{"compound": "a free-standing (100) film of 6 cation layers cut from polar orthorhombic (Pca21) HfO2", "system": "polar axis c, with 1 NH3 taken up on each face per 25 Å² cell", "method": "r2SCAN+rVV10", "remark": "not checked against measurements; the bare film is only metastable; sensitive to the arrangement of H", "Δ(E_vac − E_VBM) relative to the bare film (bulk VBM, mean of the two faces) [eV]": -1.91}
{"compound": "freestanding ZrO2 membrane with (011) faces and 8 cation layers, derived from the polar oIII polymorph (Pca2_1)", "system": "polar c axis, 3 O adsorbed as peroxide per 38 Å² cell on each surface", "method": "one-shot HSE06 on r2SCAN+rVV10 orbitals and geometries", "remark": "not checked against measurements; the bare film is only metastable", "Δ(E_vac − E_VBM) relative to the bare film (bulk VBM, mean of the two faces) [eV]": 2.08}
{"compound": "freestanding Hf0.5Zr0.5O2 membrane with (111) faces and 8 cation layers, derived from the polar oIII polymorph (Pca2_1)", "system": "both faces modified, each with 4 × (2 F replacing one O) per 45 Å² cell, Hf and Zr occupying alternate planes, polar along c", "method": "one-shot HSE06 on r2SCAN+rVV10 orbitals and geometries", "remark": "not checked against measurements", "Δ(E_vac − E_VBM) relative to the bare film (bulk VBM, mean of the two faces) [eV]": 1.54}